First-principles data

1. K₃CoF₆ (tripotassium hexafluorocobaltate) [Fm-3m], +4.5% biaxial (001) strain at constant perpendicular cell length: MACE-MPA-0 (machine-learned potential) strain energy 11.00 meV/atom, direction-averaged in-plane stress σ_ip (positive for tension) 1.723 GPa
2. InVC2 [R3m], +4.5% biaxial strain in the (11-20) plane, other dimensions held: PBE strain energy 49.76 meV/atom, direction-averaged in-plane stress σ_ip (positive for tension) 11.24 GPa
3. wurtzite indium monoantimonide, +1.6% biaxial (0001) strain at constant perpendicular cell length: PBE strain energy 5.008 meV/atom, direction-averaged in-plane stress σ_ip (positive for tension) 1.342 GPa
4. ZrO2 [Pca21], -1.6% uniaxial strain along [001]: rigid-ion Morse (force field) strain energy 3.964 meV/atom, applied uniaxial stress (σ > 0 for tension) -6.907 GPa